Calculated properties

K2MnI2Br4 [C2/m, No. 12]
functional: r²SCAN+U+rVV10
states at the Fermi level per eV per atom of its element (Mn 3d): 0.030
states at the Fermi level per eV per atom of its element (I 5p): 0.21
states at the Fermi level per eV per atom of its element (Br 4p): 0.062

Ba2CaCu4O8 [Cmmm, No. 65]
functional: r²SCAN
states at the Fermi level per eV per atom of its element (Ba 5d): 0.015
states at the Fermi level per eV per atom of its element (Ca 3d): 0.007
states at the Fermi level per eV per atom of its element (Cu 3d): 0.37
states at the Fermi level per eV per atom of its element (O 2p): 0.19